DFT results

| Crystal | System | Functional | Ir–F separation for the bond that undergoes scission in the reaction [Å] | Mayer bond order (MBO) of the Ir–F bond cleaved during the reaction | H–P separation for the bond that undergoes scission in the reaction [Å] | Mayer bond order (MBO) of the H–P bond cleaved during the reaction | Ir–P distance (bond formed in the reaction) [Å] | Ir-P Mayer bond order (bond formed by the reaction) |
|---|---|---|---|---|---|---|---|---|
| the transition state of the gas-phase protolysis IrF6 + PH3 → Ir(PH2)F5 + HF | quartet path, step 2 of 2 | ωB97X-D3(BJ) | 2.39 | 0.22 | 3.78 | 0.00 | 3.27 | 0.20 |